We ran PBEsol on Ti3Ir2PtAl3 (space group P-62m) and found that its min. optical phonon freq. at Γ (imag. as negative) is 91.24 cm^-1.

We ran MS2 on Ta2Pb (space group I4/mmm, tetragonal) and found that its computed bandgap is 0.00 eV.

We ran PBEsol on LaYInCd (space group F-43m, cubic) and found that its volume is 27.4 A^3/atom.

We ran PET-OMat-S (machine-learned potential) on Sc3Cu2Al (space group P4/mmm, tetragonal) and found that its volume is 18.0 A^3/atom.

We ran LDA on CuGaTeS (space group Cc, monoclinic) and found that its computed bandgap is 0.41 eV.

When CdSn (space group Pm-3m) (on the lattice of InSn) is calculated with r2SCAN, the mean nearest-neighbor separation is 3.274 Å and the average distance from the Cd site to its 8 nearest neighbors is 3.274 Å.

When SnSe2O6 (space group P21/c, monoclinic) (+1.2% biaxial strain parallel to (100)) is calculated with SevenNet-l3i5 (machine-learned potential), the volume is 16.2 A^3/atom.

We ran revTPSS on YSc2Cu3O6 (space group C2/m) (remark: doubtful) and found that its average electron effective mass is 0.68 m_e.

When ScZnRhO4 (space group Imma, orthorhombic) is calculated with r2SCAN+rVV10, the volume is 11.2 A^3/atom.

We ran HSE06 on ScTi2InC (space group P4/mmm, tetragonal) and found that its density of states within about 0.2 eV of the Fermi energy is 0.462 states/eV per atom, its Hill-averaged shear modulus G_H is 107.6 GPa, its E_VRH is 257.7 GPa, its C11 is 310.9 GPa, its C12 is 81.77 GPa and its C13 is 50.12 GPa.

We ran WC on BeCd3S4 (space group P-43m, cubic) and found that its computed E_g (direct) is 1.592 eV.

When VRuFe4 (space group F-43m) (on the lattice of TaRuFe4) is calculated with PBEsol (remark: doubtful), the density of states within about 0.2 eV of the Fermi energy is 1.440 states/eV per atom, the electron spin polarization in an energy window around E_F is -5.96 % and the largest atomic spin magnetic moment is 1.612 μ_B.

When Cs2Cd2OSe2 (space group C2/m, monoclinic) is calculated with PBEsol, the formation enthalpy is -1.03 eV atom⁻¹.

We ran r2SCAN on RhAl3S6 (space group R-3) and found that its average high-frequency dielectric constant is 9.591 and its polarization-averaged long-wavelength refractive index is 3.097.

When B2Al2P3As (space group P3m1, trigonal) is calculated with r2SCAN, the min. optical phonon freq. at Γ (imag. as negative) is 86.67 cm^-1, the average high-frequency dielectric constant is 9.056 and the polarization-averaged long-wavelength refractive index is 3.009.

When VS2 (space group R-3m) (on the lattice of NbS2) is calculated with rVV10, the density of states within about 0.2 eV of the Fermi energy is 0.460 states/eV per atom, the Fermi-surface average of v_F is 1.222 10⁵ m/s, the electron spin polarization in an energy window around E_F is 81.92 % and the largest atomic spin magnetic moment is 1.053 μ_B.